- Sn2Ca4Se5S [C2]: r²SCAN mean electronic relative permittivity 8.973, long-wavelength refractive index (mean over directions) 2.995
- In2Rh [Fm-3m], fixed AuIn2 cell: PBEsol density of states within about 0.2 eV of the Fermi level 0.581 states/eV per atom, mean Fermi velocity 7.613 10⁵ m/s, Drude plasma energy (mean over directions) 6.493 eV, resistivity times mean free path, ρλ (mean over directions) 9.735 10⁻¹⁶ Ω m²
- Mo2SeTe3 [Pm], +3% [100] uniaxial strain: rVV10 (remark: without LO-TO splitting) top optical phonon 290 cm⁻¹
- SnPb3STe3 [R3m], -1% [0001] uniaxial strain: AM05 energy relative to the unstrained cell 0.422 meV/atom, uniaxial stress, positive in tension -0.426 GPa
- D022 Ni3Mo: PBEsol elastic constant C13 204.3 GPa, elastic constant C33 364.8 GPa, elastic constant C44 152.7 GPa, Poisson's ratio (Hill average) 0.317, longitudinal speed of sound in a polycrystal 6.402 km/s, transverse speed of sound in a polycrystal 3.313 km/s
- Mg4HgSe2Te3 [R3m]: mBEEF (remark: doubtful: it includes the strain energy of another functional's geometry) energy of formation -0.98 eV per atom
- K3Ca2F7 [I4/mmm]: HSE06 calculated smallest direct gap 8.176 eV
- AlIn5P4As2 [P3m1]: PET-MAD-S 1.6 (machine-learned potential) elastic constant C44 25.38 GPa, Poisson's ratio (Hill average) 0.295, Vickers hardness (empirical estimate) 4.638 GPa, longitudinal speed of sound in a polycrystal 4.734 km/s, transverse speed of sound in a polycrystal 2.552 km/s, elastic Debye temperature 287.5 K
- Sn2PbSi [P3m1], at 4.5 GPa: r²SCAN volume 29.9 Å³ per atom
- In2BiSbTe6 [Pm], -3% (001) biaxial strain: r2SCAN+D3(BJ) longest distance from In to its first shell of neighbours 3.096 Å, strain normal to the (001) plane 3.038 %
- Li2SiS3 [Cc]: PBEsol static permittivity 7.1
- Rb2FeIr3As4 [C222]: PET-OMat-S (machine-learned potential) shear modulus (Hill average) 30.26 GPa, Young's modulus (Hill average) 77.29 GPa, highest zone-centre vibration of the computed cell 287.8 cm⁻¹, energy of mixing from RbIr2As2 and RbFe2As2 in the I4/mmm structure -13.58 meV/atom, Poisson's ratio (Hill average) 0.277, longitudinal speed of sound in a polycrystal 3.500 km/s
- Sr4BaO5 [C2/m]: PBEsol bulk modulus 89 GPa
- GaPtLa2 [P4/mmm]: PBEsol (remark: without LO-TO splitting) top optical phonon 119 cm⁻¹
- Ga4Re3MnSi4 [I4mm], +3% axial strain along [110] at fixed cross-section: r²SCAN (remark: without LO-TO splitting) top optical phonon 438 cm⁻¹
- H2GaCl5 [P1]: LDA lowest optical phonon at the zone centre (negative if imaginary) 61.45 cm⁻¹